Calculated properties

When C2 Rb1 S6 Sc1 (space group No. 148) is calculated with r²SCAN+D3(BJ)-ATM (remark: doubtful), the mh* (harmonic average over directions) is 1.247 mₑ.
When Hf1 N2 Zn1 (space group No. 141) is calculated with HSE06 hybrid DFT, the calculated Eg is 1.77 eV.
We ran r2SCAN meta-GGA on HfTiSi (space group P4/nmm) (+2.4% uniaxial strain along [110], other dimensions held) and found that its lowest zone-centre optic mode frequency (negative when imaginary) is 101.8 1/cm.
We ran r2SCAN meta-GGA on Ge1 Hg1 Na2 S1 Se2 Te1 (space group No. 1) (remark: without LO-TO splitting) and found that its highest-frequency Γ mode without LO–TO splitting is 364 1/cm.
We ran DFT (PBEsol) on Cu1 Hf1 Zn2 (space group No. 216) and found that its DOS within ~0.2 eV of EF is 0.328 states/eV per atom, its Fermi velocity averaged over the Fermi surface is 7.147 10⁵ m/s, its Voigt–Reuss–Hill shear modulus is 41.49 GPa, its isotropic Young's modulus in the Voigt–Reuss–Hill (VRH) scheme is 112.6 GPa, its C11 is 160.4 GPa and its C12 is 116.7 GPa.
When GaBP2 (space group R3m) (+1% biaxial strain in the (10-10) plane) is calculated with PBEsol on HSE06 bands + spin-orbit coupling, the electron mobility averaged over all directions at 300 K is 584.9 cm²/(V s), the average electron mobility in the strained plane at 300 K is 657.0 cm²/(V s), the μe,⊥(300 K) along the strain-plane normal is 440.8 cm²/(V s), the μp at 300 K (isotropic average) is 638.4 cm²/(V s) and the average μh in the strain plane at 300 K is 366.2 cm²/(V s).
We ran HSE06 hybrid DFT on Cd2 Mg3 Te6 Zn1 (space group No. 1) and found that its calculated Eg is 2.48 eV.
We ran Stillinger-Weber (force field) on CdHgZn3Se5 (space group R3m) and found that its bulk modulus B0 is 61 GPa.
We ran r2SCAN meta-GGA on N1 P1 Se1 (space group No. 145) (remark: without LO-TO splitting) and found that its highest-frequency Γ mode without LO–TO splitting is 1184 1/cm.
We ran HSEsol on HfPtO4 (space group I41md) and found that its bulk modulus B0 is 262 GPa.
When S1 Zr2 (space group No. 194) (uniaxially strained by +1.5% along [0001], zero transverse strain) is calculated with HSEsol (remark: without LO-TO splitting), the highest-frequency Γ mode without LO–TO splitting is 327 1/cm.
When Bi1 Cu1 K3 Mg1 O6 (space group No. 5) is calculated with MS1 (remark: doubtful: it includes the strain energy of another functional's geometry), the enthalpy of formation is -1.42 eV per atom.
We ran r²SCAN+SOC on As1 Ga3 N3 Sb1 (space group No. 8) and found that its cell volume per atom is 15.1 Å³/atom.
We ran EAM (force field) on Ta5 W1 (space group No. 123) (remark: without LO-TO splitting) and found that its highest-frequency Γ mode without LO–TO splitting is 154 1/cm.
We ran DFT-LDA on Sr2ZrAlO6 (space group Fm-3m) and found that its enthalpy of formation is -3.56 eV per atom.
We ran DFT (PBEsol) on Ga1 Nb5 (space group No. 10) (uniaxial strain ε = +1.5% along [100]) (remark: doubtful: it relaxed to a cell whose proportions differ from the given one's by over 8%) and found that its DOS within ~0.2 eV of EF is 0.849 states/eV per atom, its strain energy is 1.570 meV per atom and its uniaxial stress (tension positive) is 2.104 GPa.